First-principles data

## β-SbO2, +3% [100] uniaxial strain
PET-OMAD-S+D3(BJ) (machine-learned potential) results
lowest optical phonon frequency at Γ (imaginary shown as negative): 78.60 cm^-1

## TiCoNiAl (#99)
PET-OMat-S (machine-learned potential) results
K_0: 155 GPa

## ZrTiTe4, sheet, +1.5% biaxial strain in its plane
PET-OMat-S (machine-learned potential) results
strain-induced change in total energy: 3.063 meV/atom
average in-plane stress (tensile positive): 0.750 N/m

## α-quartz-type CO2, under 10 GPa
DFT (PBE) results
calculated E_g: 6.30 eV

## TiNbCo4 (#216), (110)-plane biaxial strain: +3%, cell clamped out of plane
PET-MAD-S 1.6 (machine-learned potential) results
strain-induced change in total energy: 30.14 meV/atom
average in-plane stress (σ_xx + σ_yy)/2 (tensile > 0): 12.70 GPa

## Sn2Ge3Se2Te3 (Cm), +3% biaxial strain in the (001) plane, other dimensions held
PET-OMAD-S (machine-learned potential) results
strain-induced change in total energy: 13.28 meV/atom
average in-plane stress (σ_xx + σ_yy)/2 (tensile > 0): 2.434 GPa

## Li4Au2CdSn (#160)
MACE-MPA-0 (machine-learned potential) results
formation enthalpy: -0.48 eV atom⁻¹

## ordered Ba0.5Ca0.5TiO3 (#225), +3% isotropic strain within the (110) plane
DFT (PBEsol) results
average volume per atom: 12.5 Å3/atom

## KLaZr2O6 (#38)
vdW-DF-cx results
harmonic average of the effective mass of holes over crystal directions: 1.367 m₀

## PdAu2 (#63)
DFT-LDA results
remark: doubtful: it includes the strain energy of another functional's geometry
formation enthalpy: -0.04 eV atom⁻¹

## Pb3Ti2O7 (I4/mmm)
DFT (PBEsol) results
m_e*: 0.66 m₀

## TiMo (#166)
DFT (PBE) results
ρ_calc: 7.331 g/cm³
mean nearest-neighbour distance: 2.694 angstrom
a-axis lattice constant: 3.030 angstrom
c-axis length: 12.29 angstrom
minimum distance from Mo to any other atom: 2.694 angstrom